Simulation summary

Within rev-vdW-DF2, BO(ads) on Ru(0001) (remark: this method missed its lab check) is found to have a reaction energy to form it from the gases BH3, H2O and H2 of -2.18 eV.